First-principles data

PBEsol predicts that ZrTi3O8 in Pm has a volume of 12.1 Å³/atom.
RPA@r²SCAN gives NbW2Al in P4/mmm (P4/mmm ordering, 33% unlike pairs) an energy relative to the I4/mmm order of -66.20 meV/atom.
HSE06 predicts that Sn6PdSe2 in P-62m has a theoretical band gap of 0.00 eV.
vdW-DF-C09 gives RhSeSO8 in Cm a largest spin moment on one atom of 0.502 μB.